Calculations on one impact of a neutral 25 eV Ar atom on non-crystalline SiO2 with Si-CH3 groups at 4.1 per nm² (incident along the normal, aimed at a point 0.1 Å from the highest Si atom, on a line that passes 1.28 Å from H 1.7 Å above the top and 1.40 Å from C 0.8 Å above the top, slab at 0 K) with r2SCAN molecular dynamics (remark: the total energy wasn't well conserved; one trajectory, not a mean; a learned potential made the glass) yield a kinetic energy of the retained atoms at the end of the 548 fs run of 5.69 eV, a potential energy change at the end of the simulation (548 fs) of 4.94 eV and a cumulative energy removed by heat-bath damping at the end of the run (t = 548 fs) of 12.50 eV.